r2SCAN+rVV10 with independent particles and HSE06's gap, at long wavelengths run on InGaSe2 in R3m finished: independent-particle birefringence Δn in the long-wavelength limit = 0.089, static refractive index in the independent-particle approximation = 2.73
r2SCAN with independent particles and r2SCAN's gap, at long wavelengths run on Ca3BiSb in R-3 finished: independent-particle birefringence Δn in the long-wavelength limit = 0.054, static refractive index in the independent-particle approximation = 2.85
r2SCAN with independent particles and G0W0's gap, at long wavelengths run on Sn2TeSe in Pmn21 finished: independent-particle birefringence Δn in the long-wavelength limit = 0.358, static refractive index in the independent-particle approximation = 4.06
r2SCAN with independent particles and HSE06's gap, at long wavelengths run on Ca₂Al₃O₆ in I4̄3m, cubic finished: independent-particle birefringence Δn in the long-wavelength limit = 0.000, static refractive index in the independent-particle approximation = 1.94